Computed values

We ran r²SCAN+rVV10 with HSE06 band edges on Pm-3m LaCd(111) on R-3c Al2O3(0001) (remark: this method failed a lab check: a barrier's change between two metals on one substrate) and found that its n-type barrier height is 2.87 eV and its p-type barrier height is 5.32 eV.
When P4/nmm LiOH(001) on R-3c LaAlO3(01-12) is calculated with r²SCAN+rVV10, the minimum distance across the interface d_min is 0.994 Å.
When F-43m CdS(110) on I-42d CuAlTe2(110) is calculated with r²SCAN+rVV10, the work per unit area to separate the interface into two free surfaces is 1.13 J m⁻², the minimum distance across the interface d_min is 2.26 Å and the interfacial dipole is -0.0647 eV.
When Al (111) on top of Hf (0001) is calculated with r²SCAN+rVV10, the work per unit area to separate the interface into two free surfaces is 3.34 J m⁻², the minimum distance across the interface d_min is 2.72 Å and the work function of Al minus that of Hf is -0.522 eV.
We ran r²SCAN+rVV10 on HfS2 monolayer in contact with NiTe2 and found that its work of separation without relaxation is 0.277 J m⁻², its sheet-to-surface distance is 3.38 Å, its work function Φ of the contact is 4.65 eV and its vacuum level shift on adding the 2D layer is 0.515 eV.
When Al0.4375Ga0.5625As/GaAs on AlAs0.75P0.25(001) is calculated with HSE06 + spin-orbit coupling, the conduction band step from Al0.4375Ga0.5625As to GaAs is -0.294 eV, the valence band step from GaAs to Al0.4375Ga0.5625As is -0.253 eV, the calculated energy gap of Al0.4375Ga0.5625As is 1.89 eV and the calculated energy gap of GaAs is 1.34 eV.
We ran r²SCAN+rVV10 with HSE06 band edges on the CaMnO3 (010)/SmSF (001) heterointerface (remark: 4f levels left out) and found that its valence band step from SmSF to CaMnO3 is -1.99 eV and its conduction band step from SmSF to CaMnO3 is -2.11 eV.
When P213 FeSi(100) on R-3m AgScO2(01-12) is calculated with r²SCAN+rVV10 with HSE06 band edges, the valence band step from AgScO2 to FeSi is 1.48 eV and the conduction band step from AgScO2 to FeSi is -0.582 eV.